Computed values

When a Hf atom occupying a Nb lattice site in Nb2Mo2C3 (space group C2/m) (1 out of 8) is calculated with HSE06 hybrid DFT, the ΔE_sub is -0.81 eV.

We ran r2SCAN meta-GGA on a Si atom occupying an In lattice site in La4InGa2 (space group R-3m) (1 out of 4) and found that its a-axis lattice constant is 5.335 Å, its lattice constant c is 26.00 Å, its avg. dopant–NN distance (14 neighbors) is 3.451 Å and its per-atom volume change ΔV/V_0 is 0.081 %.

We ran DFT (PBEsol) on the (11-20) surface of Ta4C2N (space group R-3m) (6.2 Å film) and found that its D(E) averaged from about 0.2 eV below to about 0.2 eV above E_F is 0.683 states/eV per atom.

When a Zr atom occupying an Y lattice site (10-fold site) in Y2NiGe6 (space group Pm) (1 out of 8) is calculated with r2SCAN meta-GGA, the a-axis lattice constant is 3.966 Å, the unit-cell parameter b is 4.029 Å, the lattice constant c is 10.79 Å, the avg. dopant–NN distance (10 neighbors) is 2.972 Å and the per-atom volume change ΔV/V_0 is -1.536 %.

When a (001) slab of TaIr2 (space group I41/amd) (film 12.0 angstroms in thickness) is calculated with r2SCAN meta-GGA, the avg. NN distance r_NN is 2.721 Å, the slab thickness between the outermost nuclei is 9.857 Å and the minimum interatomic distance is 2.705 Å.

We ran DFT (PBEsol) on a Mo atom occupying a Nb lattice site in niobium subcarbide (Nb2C) (space group Pbcn) (1 out of 16) and found that its D(E) averaged from about 0.4 eV below to about 0.4 eV above E_F is 0.483 states/eV per atom.

We ran r2SCAN meta-GGA on a neutral Hf-on-Fe antisite (site 2 of 3) in ScHf2Fe9 (space group R-3m) (36-atom cell) and found that its D(E) averaged from about 0.4 eV below to about 0.4 eV above E_F is 0.539 states/eV per atom, its spin polarisation near the Fermi level is -19.76 %, its M_tot per cell is 49.99 Bohr magnetons and its maximum local spin moment is 2.630 Bohr magnetons.

When a neutral Ni vacancy (next to 6 Co, 3 In and 2 Sb) in Co2Ni2InSb (space group P-6m2) (36-atom host supercell) is calculated with DFT (PBEsol) (remark: not the ground state), the mean radial shift ⟨Δr⟩ of the defect's first neighbours (negative if inward) is -0.030 Å and the largest atomic shift in the host crystal is 0.280 Å.

We ran DFT-LDA on a (100) slab of YAu3Ga2 (space group C2/m) (film 15.2 angstroms in thickness) (remark: doubtful: it includes the strain energy of another functional's geometry) and found that its surface energy σ is 1.45 J/m^2.

We ran r2SCAN meta-GGA on Nb2MoGe2 (space group P4/mbm) and found that its incompressibility is 197 GPa.

We ran PBEsol+U on Na2Li2NpO5 (space group Cm) and found that its maximum local spin moment is 0.986 Bohr magnetons.

When MgAg2GeS4 (space group I-4) is calculated with vdW-DF3-opt2, the calculated direct band gap is 1.202 eV.